Simulation summary

We ran r2SCAN meta-GGA on Y4N3S in R-3m, #166 and found that its states at the Fermi level is 0.17 per eV per atom.